When a freestanding (111)-oriented monoclinic ZrO2 (P21/c) thin film with a thickness of 5 cation layers (surface loading of 1 HCl for every 49 Å² of each face) is calculated with r2SCAN+rVV10 (remark: not checked against measurements; sensitive to the arrangement of H), the absolute electrostatic potential energy difference between the vacuum regions on either side of the slab is 0.00 eV and the Δ(E_vac − E_VBM) relative to the bare film (bulk VBM, mean of the two faces) is 0.87 eV.